- junction between InAs0.375P0.625 and In0.4375Al0.5625As on InP(001): HSE06 + SOC conduction band discontinuity ΔEc (positive if higher in In0.4375Al0.5625As) 0.490 eV, valence band discontinuity ΔEv (positive if higher in InAs0.375P0.625) 0.082 eV, computed band gap of InAs0.375P0.625 0.956 eV, computed band gap of In0.4375Al0.5625As 1.528 eV
- junction between YScO3 and AgTaO3 on SrTiO3(001): a dielectric-dependent hybrid + SOC (remark: this method failed a lab check: barrier for electrons) conduction band discontinuity ΔEc (positive if higher in AgTaO3) -2.860 eV